DFT results

Q: What does r²SCAN give for an O atom (bonded to 1 In and 3 Zn; 3.88 Å from the defect) at an O vacancy holding two H (charge +2; as one H on metal and a hydroxyl; the missing O was bonded to 4 Zn; nearest metals Zn at 1.9 Å, Zn at 1.9 Å, Zn at 2.0 Å, Zn at 2.0 Å and Ga at 3.6 Å) in amorphous indium gallium zinc oxide with an atomic ratio of In:Ga:Zn = 5:1:6 (remark: not checked against measurements; a learned potential made the glass; without the cell's charged background, about 0.2 eV higher per unit of positive charge; with the core hole its sign may differ)?
A: The O 1s BE shift (initial state only) vs. mean O BE of the defect-free film is 0.40 eV and the initial-state oxygen 1s core-electron binding energy minus that of the same atom without the defect is -0.01 eV.

Task: estimate the r²SCAN result for an O atom (bonded to 2 In and 2 Zn; 3.85 Å from the defect) at an O vacancy (charge +2; the missing O was bonded to 3 In and 1 Zn; nearest metals In at 2.0 Å, Zn at 2.3 Å, In at 2.4 Å, In at 2.7 Å and In at 3.5 Å) in amorphous In-Zn-O with In:Zn = 1:3 (remark: not checked against measurements; a learned potential made the glass; includes a lasting rearrangement of the glass; without the cell's charged background, about 0.2 eV higher per unit of positive charge; with the core hole its sign may differ).
Answer: O 1s BE shift (initial state only) vs. mean O BE of the defect-free film 0.09 eV and initial-state oxygen 1s core-electron binding energy minus that of the same atom without the defect -0.07 eV